r2SCAN+rVV10 gives the reaction Ru(cymene)(chd) → C16H21Ru* + H* (by C-H scission; Ru(cymene)(chd) = (1,3-cyclohexadiene)(p-cymene)ruthenium) at a full inhibitor layer of acetylacetone (enol) (bound by Hacac → C5H7O2* + ½ H2; 2.5 per nm²), less one molecule per cell, on clean Ru(0001) (1.57 nm² supercell) a transition-state Bader charge of the reacting Ru atom of 0.08 e, a transition-state Bader charge of the reacting C atom of -0.26 e and a transition-state Bader charge of the reacting H atom of -0.02 e.